Computed values

| Formula | Method | Remark | Result |
|---|---|---|---|
| Mo2C(101) covered by TiAlN2(001) [rock salt (100)] | r2SCAN+rVV10 | - | work of separation 3.80 J/m²; minimum distance across the interface d_min 2.11 Å; work function difference (TiAlN2 minus Mo2C) -2.65 eV |
| CuAu(101)/SnO2(110) (rutile structure) | r2SCAN+rVV10 | this method failed a lab check: a work of adhesion's change between two substrates | work of separation 1.39 J/m²; effective work of adhesion min(W_sep, 2γ_metal) 1.39 J/m²; contact angle 91 ° |